At the hybrid DFT (HSE06) level, a vacancy of N next to interstitial H in h-BN (space group P63/mmc) (at the measured lattice, charge +1, spin 1/2, about Cs symmetry, nucleus: B with 2 N at 1.39 to 1.40 Å, with the most spin, mean of 2 alike) (remark: this charge is never the stable one; in a test radical the isotropic part was over 25% off the all-electron value) shows a ¹¹B isotropic HFCC of 149 MHz and a b(¹¹B) (A∥ = a + 2b) of 17.7 MHz.